Computed values

Task: estimate the r2SCAN+rVV10 result for monoclinic LaSSe [P21/c].
Answer: bulk modulus 74 GPa